Q: What does BEEF-vdW give for a neutral Al vacancy in Y3Al2 (P4/mbm) (30-atom cell)?
A: The mean density of states in a window of roughly ±0.4 eV centred on E_F is 1.248 states/eV per atom.

Task: estimate the MS1 result for Ta8SbS15 (P3m1).
Answer: mean density of states in a window of roughly ±0.4 eV centred on E_F 0.623 states/eV per atom

Task: estimate the HISS result for a (11-20) slab of hexagonal Mo3NiRu2 (P-6m2, hexagonal) (4.1 Å thin film).
Answer: E_vac − E_F 3.97 eV

Task: estimate the r2SCAN+D3(BJ) result for a neutral O vacancy (site 8 of 10) in TaNbV2O10 (P1) (28-atom cell, from the pure elements) (remark: doubtful: it includes the strain energy of another functional's geometry).
Answer: E_f 1.90 eV

Q: What does DFT (PBEsol) give for a (1 0 0) slab of tetragonal Au5SrZn (I-4m2, tetragonal) (7.1 Å thin film)?
A: The surface energy is 0.98 J/m2.

Task: estimate the r2SCAN+rVV10 result for a (1 1 0) slab of tetragonal HfMoPdTi (P4mm, tetragonal) (9.1 Å thin film).
Answer: E_vac − E_F 4.36 eV

Q: What does r2SCAN+rVV10 give for a (0 1 0) slab of monoclinic La3Ni4Si2 (C2/m, monoclinic) (6.0 Å thin film)?
A: The surface energy is 1.61 J/m2.

Task: estimate the DFT (PBEsol) result for Fe substituting for W in Ba2WO5 (Pnma) (1 in 4).
Answer: total spin magnetic moment of the cell 4 μ_B and max. atomic spin moment m_s 2.102 μ_B

Task: estimate the rSCAN result for substitutional Ta on the Ba site in cubic BaSi2 (P4332, cubic) (Ta doping level: 25%).
Answer: theoretical occupied-unoccupied gap 0.000 eV

Task: estimate the HISS result for tetragonal AgCuIn8Ni2 (P422, tetragonal).
Answer: mean density of states in a window of roughly ±0.4 eV centred on E_F 0.347 states/eV per atom

Task: estimate the WC result for substitutional O on the N site in cubic NNa3 (Pm-3m, cubic) (1-in-8 replacement) (remark: doubtful: it includes the strain energy of another functional's geometry).
Answer: substitutional energy -4.23 eV

Q: What does SevenNet-0 (machine-learned potential) give for substitutional In on the Cd site (site 1 of 4) in monoclinic Cd4Mg3S6Se (Cm, monoclinic) (1-in-8 replacement)?
A: The substitutional energy is -0.04 eV.

Task: estimate the BEEF-vdW result for Pt4Ag (R-3m).
Answer: mean density of states in a window of roughly ±0.2 eV centred on E_F 1.372 states/eV per atom

Task: estimate the DFT (LDA) result for MnCoP6 (C2/m).
Answer: mean density of states in a window of roughly ±0.4 eV centred on E_F 0.431 states/eV per atom, spin polarisation in the vicinity of the Fermi level -75.35 % and max. atomic spin moment m_s 1.742 μ_B

Task: estimate the PET-OMAD-S (machine-learned potential) result for a neutral Bi-on-Li antisite in LiSn2BiSe4 (P2/m) (32-atom cell, from the pure elements).
Answer: E_f 1.88 eV

Task: estimate the PET-MAD-S 1.6 (machine-learned potential) result for substitutional Zn on the Cd site in monoclinic CdMg2Se2Te (Cm, monoclinic) (1-in-6 replacement).
Answer: substitutional energy 0.01 eV

Task: estimate the DFT (LDA) result for a neutral Au antisite on the vanadium site in tetragonal Au3V (I4/mmm, tetragonal) (simulation box of 32 atoms).
Answer: mean density of states in a window of roughly ±0.4 eV centred on E_F 0.818 states/eV per atom, spin polarisation in the vicinity of the Fermi level 12.13 %, total spin magnetic moment of the cell 3.041 μ_B and max. atomic spin moment m_s 2.051 μ_B

Task: estimate the hybrid DFT (HSE06) result for a (1 0 0) slab of tetragonal MnNi2Zn (I4/mmm, tetragonal) (7.5 Å thin film).
Answer: E_vac − E_F 4.28 eV

Task: estimate the DFT (r2SCAN) result for gamma-CsPbI3 (Pnma).
Answer: theoretical band gap 2.88 eV

Task: estimate the AK13 result for substitutional Cd on the Cu site in tetragonal CoCu2GeS4 (I-42m, tetragonal) (1-in-8 replacement) (remark: not the ground state).
Answer: total spin magnetic moment of the cell 11 μ_B and max. atomic spin moment m_s 2.278 μ_B

Task: estimate the rVV10 result for a sheet of Ti2PdS6 (P-1) (2 layers).
Answer: cleaving energy 0.47 J/m2

Task: estimate the DFT (PBEsol) result for monoclinic BaGe2Ni (P21/m, monoclinic).
Answer: mean density of states in a window of roughly ±0.4 eV centred on E_F 0.617 states/eV per atom

Task: estimate the PET-OMat-S (machine-learned potential) result for monoclinic Ni5Pt3Sn8 (C2/m, monoclinic).
Answer: G_Hill 36.75 GPa, VRH Young's modulus 99.75 GPa, Γ-point frequency of the computational cell's topmost phonon branch 240.7 cm-1, mixing enthalpy with respect to P63/mmc PtSn and P63/mmc NiSn 0.272 meV/atom, Poisson's ratio (Voigt–Reuss–Hill average) 0.357 and polycrystalline P-wave velocity 4.052 km s⁻¹

Q: What does DFT (PBEsol) give for the (100) surface of YbVO4 (I41/amd) (10.5 Å film) (remark: 4f levels left out; 4f moments left out)?
A: The max. atomic spin moment m_s is 0.000 μ_B.

Task: estimate the HSE12 result for monoclinic Ge5Si7Sn4 (Cm, monoclinic).
Answer: mean density of states in a window of roughly ±0.4 eV centred on E_F 0.013 states/eV per atom

Q: What does SOGGA give for Mn substituting for Cu (site 1 of 4) in PdAu2Cu4Sn5 (P3m1) (1 in 12) (remark: doubtful)?
A: The total spin magnetic moment of the cell is 3.045 μ_B.

Task: estimate the HSE12s result for substitutional Nb on the Ti site in tetragonal MgPdTi (P4/nmm, tetragonal) (1-in-8 replacement).
Answer: mean density of states in a window of roughly ±0.4 eV centred on E_F 0.461 states/eV per atom

Q: What does DFT (PBEsol) give for tetragonal Au2Hf2In (P42/mnm, tetragonal)?
A: The minimum optical phonon frequency ω_min at the Γ point (imaginary modes negative) is 55.71 cm-1.

Q: What does DFT (r2SCAN) give for monoclinic C3S2Ti6 (C2/m, monoclinic)?
A: The average distance from S to its 6 nearest neighbors is 2.468 Å.

Q: What does DFT (r2SCAN) give for a neutral Zr antisite on the Pd site (next to 8 Pd and 4 Zr) in tetragonal BiPd6Zr (P4/mmm, tetragonal) (simulation box of 32 atoms)?
A: The mean density of states in a window of roughly ±0.4 eV centred on E_F is 0.549 states/eV per atom.

Q: What does r2SCAN+D3(BJ) give for substitutional Sc on the Zr site in trigonal I6RuZr (P31m, trigonal) (1-in-6 replacement)?
A: The theoretical max. energy gap near E_F is 1.329 eV and the theoretical occupied-unoccupied gap is 0.000 eV.

Q: What does GAM give for a (0001) slab of hexagonal AmCl3 (P63/m, hexagonal) (8.2 Å thin film)?
A: The max. atomic spin moment m_s is 6.316 μ_B.